Simulation summary

Task: estimate the r²SCAN+rVV10 result for an orthorhombic YSi (111)/monoclinic Bi₂O₃ (010) junction.
Answer: minimum atom–atom distance between film and substrate 1.74 Å and potential step due to the interface dipole 0.0450 eV

Task: estimate the r²SCAN+rVV10 result for Fm-3m NdS(100) on P63mc KSnAs(10-10).
Answer: minimum atom–atom distance between film and substrate 3.15 Å and potential step due to the interface dipole -0.553 eV

Task: estimate the r²SCAN+rVV10 result for a hexagonal Tb (0001)/rhombohedral InSe (0001) junction.
Answer: minimum atom–atom distance between film and substrate 2.69 Å and potential step due to the interface dipole -1.76 eV

Q: What does r²SCAN+rVV10 give for a hexagonal AuSn (10-10)/monoclinic SrAl₄O₇ (100) junction?
A: The minimum atom–atom distance between film and substrate is 2.28 Å and the potential step due to the interface dipole is 0.968 eV.